Hf15Ti7WMoO48 (Cmm2) by r2SCANh -> energy of formation -3.5 eV per atom
MoAs2Te2 (P3m1) by DD-r2SCANH with spin-orbit coupling -> excess of the least direct gap over the band gap by DD-r2SCANH 0.30 eV
Ag3Nb4O12 (P-1) by r²SCAN -> net moment 0.0 μB per atom
Mg4TiTaN6 (C2) by r²SCAN -> energy of formation -1.2 eV per atom
Na18MnV5Cl36 (P-1) by HSE -> density 1.99 g/cm³, energy above competing phases 2 meV/atom
Cu2CdSnTe2Se2 (Fmm2) by HSE -> calculated least direct gap 0.49 eV, calculated band gap with spin-orbit coupling 0.37 eV
SrLaGa3O7 (Cmm2) by r²SCAN -> bulk modulus 108 GPa
CaMnB2O6 (C2/c) by r²SCAN -> energy of formation -2.6 eV per atom